Calculated properties

Formula	Space group	System	Functional	Ionisation energy [eV]
Bi4As2Se3	P-3m1	(0001) surface	r²SCAN+D4	5.84
Ag$_2$SiTe$_2$Se	Imm2	(100)-oriented surface	r²SCAN+rVV10	5.09
AgYBaSe$_3$	Cmcm	(130)-oriented surface	r²SCAN+rVV10	4.47
In2ThSe3	P21/m	(10-2) surface	r²SCAN+rVV10	4.83
Ac$_2$S$_3$	Pnma	(100)-oriented surface	r2SCAN	6.02
Sr$_4$Sb$_2$Te	I$\bar{4}$2d	(100)-oriented surface	r2SCAN	3.87
CaCO3	P-1	(001) surface	r2SCAN	6.28
Pd$_2$BaS$_4$	P2$_1$/m	(201)-oriented surface	r2SCAN	4.65